First-principles data

With r²SCAN, we obtain for TaMg3O4 (space group No. 65) (on the lattice of Mg3VO4) (remark: doubtful: a missing or small moment may come from starting with too little spin, or none) a computed band gap of 0.00 eV. Calculations on Ag2Ni5Sb (space group No. 139) with PBEsol+SOC yield a computed band gap of 0.00 eV. With GGA-PBEsol, we obtain for ordered In0.5Al0.5P0.5As0.5 (space group No. 25) (at 6 GPa) a computed band gap of 0.93 eV. With HSE12s, we obtain for HfZrTaSe6 (space group R3) a computed band gap of 0.00 eV. With v2-sregTM, we obtain for MoRu2CrN4 (space group No. 156) a computed band gap of 0.00 eV. With r2SCAN+rVV10, we obtain for InNbF3 (space group No. 221) (on the lattice of VInF3) (remark: doubtful: a missing or small moment may come from starting with too little spin, or none) a computed band gap of 0.00 eV. With HSE, we obtain for InSn2Te4 (space group No. 10) a computed band gap of 0.00 eV. With HSE, we obtain for SnZrTe4 (space group No. 36) a computed band gap of 0.63 eV. With GGA-PBEsol, we obtain for GeSb2S2Te2 (space group No. 25) a computed band gap of 0.00 eV. With DSH, we obtain for KSbF4 (space group No. 5) a computed band gap of 8.03 eV. With HSE, we obtain for Ag2YGaGeO6 (space group C2) a computed band gap of 2.68 eV. With HSE, we obtain for AlAu6La2 (space group No. 164) (+1.6% uniaxial strain along [0001]) a computed band gap of 0.00 eV. Calculations on ordered Ba2AuSb0.5P0.5 (space group No. 10) (on the lattice of Ba4Au2AsP) with LDA (remark: doubtful: the gap is so narrow that the bands may be crossed or inverted) yield a computed band gap of 0.06 eV. Calculations on ZnHg5Se3Te3 (space group No. 156) with PBE0 yield a computed band gap of 0.45 eV. Calculations on Ni2CuTi5 (space group No. 139) with HSE yield a computed band gap of 0.00 eV. Calculations on Al5In3N7P (space group No. 156) with HSE yield a computed band gap of 0.00 eV. Calculations on NiTi2 (space group No. 140) with HSE12 yield a computed band gap of 0.00 eV. With r2SCAN+SOC, we obtain for Au2Nb3 (space group No. 139) a computed band gap of 0.00 eV. Calculations on C6H8O5 (space group P2/c) with RS-DDH yield a computed band gap of 5.61 eV. Calculations on normal spinel Al2MgO4 (+1.5% uniaxial strain along [111], other dimensions held) with HSE yield a computed band gap of 7.00 eV. Calculations on SnNi6Cr (space group No. 123) (-1% uniaxial strain along [001]) with LDA yield a computed band gap of 0.00 eV. Calculations on SnIBr2 (space group No. 12) with HSE06+D3 yield a computed band gap of 2.90 eV. With WC, we obtain for GaCr (space group No. 221) a computed band gap of 0.00 eV. With HSE, we obtain for Bi2Ge2O7 (space group No. 12) a computed band gap of 3.17 eV.